Simulation summary

Crystal & System & Method & Remark & N-H distance in the transition state (breaking bond) [Å] & Magnitude of the transition state's imaginary frequency (rigid slab) [cm-1] & Net Bader charge on the adsorbate in the transition state [e] & Zero-point correction to the forward barrier [eV] \\
\hline
elementary step NH3* → NH2* + H* on I-covered Mo(321) with 6.3 preadsorbed I atoms per nm² & A = 1.11 nm² & rev-vdW-DF2 & the barrier may be too high, as the path starts above the reactants' lowest state; the layer rearranges into a higher form than its reference, and a lower one may exist & 1.37 & 1313 & -0.30 & -0.18 \\